{"formula": "Y2PS", "sg": "R-3m", "xc": "DFT-r2SCAN", "magnetic moment [μ_B/atom]": 0.00}